Simulation summary

Task: estimate the transition-state theory on optB88-vdW//r2SCAN+rVV10 result for the reaction [C6H5N]H* + Ta(NMe2)5 → [C6H5N]Ta(NMe2)4* + HNMe2 (Ta(NMe2)5 = pentakis(dimethylamido)tantalum) at a full inhibitor layer of aniline (bound by aniline → C6H6N* + ½ H2; 1.9 per nm²), less one molecule per cell, on bare ruthenium(0001) (1.57 nm² slab cell, gas phase at 10 Pa) (remark: not checked against measurements; with estimated vibrations).
Answer: log10[k(250 °C)/s⁻¹] for the adsorbed precursor state reacting -1.4

Q: What does r2SCAN with HSE06 band edges + a polaron self-interaction correction give for Naᵢ in ordered Sc₀.₁₂₅Al₀.₈₇₅N [Cm, monoclinic] (atomically ordered alloy) (remark: a lower state may be missing; the host's gap may be too narrow)?
A: The charge-state transition level (+/0) referenced to the VBM is 4.69 eV and the charge-state transition level (+/0) under the CBM is 0.66 eV.

Task: estimate the PBEsol + Boltzmann transport with a constant mean free path result for Ru₂Al₃ [I4/mmm, tetragonal] (r2SCAN-relaxed structure) (remark: the same calculation in r2SCAN missed its lab check; so anisotropic that a polycrystal's value can lie far from the mean).
Answer: ordinary low-field Hall coefficient R_H for B ∥ a at 295 K (negative for electrons) 2.99 ×10⁻¹⁰ m³/C, ordinary weak-field Hall coefficient at 295 K with the field along the c axis (negative for electron-like carriers) 3.72 ×10⁻¹⁰ m³/C and low-field ordinary Hall constant at 295 K, averaged over field directions (positive if hole-like) 3.24 ×10⁻¹⁰ m³/C

Task: estimate the r2SCAN with HSE06 band edges result for Be_{Si} in α-silicon nitride [P31c, trigonal] (Wyckoff position 6c, coordinated by 4 N at an average distance of 1.73 Å) (remark: the host's gap may be too narrow).
Answer: charge-state transition level (0/−) referenced to the VBM 0.99 eV, charge-state transition level (0/−) under the CBM 5.14 eV, charge-state transition level (−/2−) referenced to the VBM 1.86 eV and charge-state transition level (−/2−) under the CBM 4.27 eV

Q: What does r2SCAN give for O interstitial in amorphous InGaZnO₄ (cooling rate 270 K/ps) (charge -1, with O bonded to Zn at 1.94 Å, In at 2.09 Å, Ga at 2.23 Å) (remark: a learned potential made the glass)?
A: The Bader charge on that O atom is -1.00 e.

Q: What does rev-vdW-DF2 give for the Ge_Si defect in the terminating Si plane of the C54 TiSi₂(111) surface (a < b < c setting) (remark: the clean surface is partly reconstructed)?
A: The h_Ge above the clean-surface top atomic plane is 0.17 Å, the off-centre displacement of the germanium atom is 0.18 Å, the shortest Ge–Si distance is 2.49 Å, the shortest Ge–Ti distance is 2.60 Å, the Bader net atomic charge Q(Ge) is -0.42 e and the maximum host-atom displacement is 0.05 Å.

Task: estimate the transition-state theory on CCSD(T)//PBE0-D3(BJ) result for the gas-phase reaction Nb(OEt)5 → Nb(OH)(OEt)4 + C2H4 (remark: not checked against measurements).
Answer: decadic logarithm of k∞ in s⁻¹ at a temperature of 200 °C -15.0, decadic logarithm of k∞ in s⁻¹ at a temperature of 300 °C -9.9 and decadic logarithm of k∞ in s⁻¹ at a temperature of 400 °C -6.4

Task: estimate the transition-state theory on PBEsol with r2SCAN+rVV10's prefactor result for an isolated Cu adatom on Mo(110) with 25% Pd in the top layer (remark: not checked against measurements; the added element's arrangement is assumed).
Answer: single-path hopping rate in the most favourable direction at 25 °C 63000 s⁻¹, single-path hopping rate in the most favourable direction at 100 °C 2e+06 s⁻¹, single-path hopping rate in the most favourable direction at 250 °C 1.1e+08 s⁻¹ and single-path hopping rate in the most favourable direction at 400 °C 9.5e+08 s⁻¹

Task: estimate the HSE06 result for the Oᵢ–Oᵢ pair in low quartz (silicon dioxide) (charge -1, spin 1/2, about C1 symmetry, nucleus: O with 2 Si at 1.60 to 1.61 Å, 2.63 Å from the atom with the most spin).
Answer: ¹⁷O Fermi contact term -4.42 MHz, ¹⁷O anisotropic hfi parameter (A∥ − a)/2 -1.33 MHz, C_Q(¹⁷O) -5.74 MHz, asymmetry parameter of the electric-field-gradient (EFG) tensor 0.04, Voronoi spin population of the atom 0.006 electrons and site-projected net spin of s character (PAW sphere) 0.001 electrons

Task: estimate the PBE0-D3(BJ)/SMD//B3LYP-D4 result for the aqueous cleavage of the Si-O bond of Si(OH)3-OSiH3 (a cluster model of SiO2) by water (helped by HF) (3 further explicit waters, etchant at 1 mol/L, an alternative to the lowest path found, associative path) (remark: this method missed its lab check).
Answer: effective activation Gibbs energy at 25 °C (maximum rise above the lowest preceding minimum, reactants included) 87.9 kJ/mol

Q: What does HSE06+D3(BJ) give for near-interface V_O, amorphous HfO₂ on 1L WS₂ (a-HfO₂ side, 6.1 Å from interface 1, site with 3 Hf nearest neighbors) (remark: one site in one model; one charge is only metastable; this method missed its lab check)?
A: The E(+1/0) − E_v, 1L-WS₂ is 2.73 eV, the transition level below conduction band of monolayer WS2 (+1/0) is -0.66 eV, the +1/0 CTL referenced to the VBM of amorphous HfO₂ is 4.03 eV and the E_C − E_t (+1/0, a-HfO₂) is 1.52 eV.

Q: What does r2SCAN give for Pca2₁ HfO₂ with 3.12% Mg on cation sites, compensated by vacancies on 1.56% of O sites (film orientation (111), biaxial strain -1%, one Hf₃₁MgO₆₃ SQS, switching path: uniform, via tetragonal) (remark: the same calculation in r2SCAN+rVV10 missed its lab check; real films switch at far lower fields)?
A: The intrinsic E_c from the steepest slope of the path (forward) is 15.5 MV/cm and the ideal coercive field from the steepest point of the switching energy profile, backward is 13.8 MV/cm.

Q: What does a collision-limit estimate on CCSD(T)//PBE0-D3(BJ) with Lindemann falloff give for the gas-phase reaction cyclo[CH2CH2CH2CH2CH2CH2CH2CH2] → cyclo[CH2CH2CH2CH2CH2CH2CH2CH] + H (remark: not checked against measurements)?
A: The lg(k_upper / s⁻¹) at 300 °C, 100 Pa of N₂ is -18.3.

Task: estimate the r2SCAN+rVV10 on rescaled rev-vdW-DF2 geometries result for the NiSi(111) slab with one As atom substituted at the Si site 2.5 Å below its Ni/Si-terminated surface (shortest axis b, longest axis c) (remark: the same calculation in rev-vdW-DF2 missed its lab check on pure metals).
Answer: substitution energy E_sub with AsH₃ gas minus 3/2 H₂ as the As reservoir and solid Si as the Si reservoir 0.04 eV and impurity segregation energy, E(this site) − E(same site type 4.9 Å deep) 0.00 eV

Q: What does r2SCAN+rVV10 give for the ligand transfer O* + MoF6 → O-MoF5* + F*, which hands F to a top Zn atom (originally bonded to 3 O) on clean (101̄0)-oriented slab of wurtzite ZnO (1.34 nm² supercell)?
A: The length of the newly formed F-Zn bond in the product is 2.07 Å and the length of the newly formed Mo-O bond in the product is 1.80 Å.

Q: What does HSE06 give for Cᵢ in wurtzite aluminum nitride [P6₃mc, hexagonal] (total magnetic moment 1 μB for q = +1 and 2 μB for q = 0) (remark: the spin is unsure; such barriers missed their lab check, and real ones can be far lower)?
A: The classical electron-capture energy barrier from the crossing of the configuration-coordinate curves, initial charge +1 is 1.58 eV, the Marcus-theory energy barrier to electron capture, initial charge +1 is 0.68 eV and the Marcus hole-capture barrier, q = 0 is 0.71 eV.